Simulation summary

Within DFT-HSE06, the In–F complex (In_Ga–F_N) in gallium nitride (in its lowest form at each charge) (remark: not checked against measurements) is found to have a change in formation energy at a hydrostatic volume change of -1.5% (charge +2, Fermi level at the valence band top) of 245 meV, a change in formation energy at a hydrostatic volume change of +1.5% (charge +2, Fermi level at the valence band top) of -241 meV, a change in formation energy at -2% biaxial strain in the (001) plane (charge +2, Fermi level at the valence band top) of 619 meV, a change in formation energy at +2% biaxial strain in the (001) plane (charge +2, Fermi level at the valence band top) of -354 meV, a change in formation energy at -1% strain under uniaxial stress along [100] in the most favourable orientation (charge +2, Fermi level at the valence band top) of 170 meV and a change in formation energy at +1% strain under uniaxial stress along [100] in the most favourable orientation (charge +2, Fermi level at the valence band top) of -52 meV.
The Ga–C complex (Ga_In–C_O) in bixbyite indium(III) oxide (in its lowest form at each charge) was studied in DFT-HSE06 (remark: not checked against measurements), where its change in formation energy at a hydrostatic volume change of -1.5% (charge +2, Fermi level at the valence band top) equals 175 meV, its change in formation energy at a hydrostatic volume change of +1.5% (charge +2, Fermi level at the valence band top) equals -198 meV, its change in formation energy at -2% biaxial strain in the (001) plane in the most favourable orientation (charge +2, Fermi level at the valence band top) equals -78 meV, its change in formation energy at +2% biaxial strain in the (001) plane in the most favourable orientation (charge +2, Fermi level at the valence band top) equals -405 meV, its change in formation energy at -1% strain under uniaxial stress along [110] in the most favourable orientation (charge +2, Fermi level at the valence band top) equals -50 meV and its change in formation energy at +1% strain under uniaxial stress along [110] in the most favourable orientation (charge +2, Fermi level at the valence band top) equals -99 meV.